* 2L α-In2Se3 (tetrahedral sides outward, AbBcA/BaCcB → AbBcA/CbAaC sliding), compressed along the stacking direction at 0.5 GPa, stacking written bottom first, anions in caps: r2SCAN+rVV10 (remark: not checked against measurements) magnitude of the electrostatic potential step across a lone α-In2Se3 layer on this lattice 1.364 V, C11 component of the monolayer's 2D stiffness tensor 75.8 N/m, C12 component of the monolayer's 2D stiffness tensor 30.2 N/m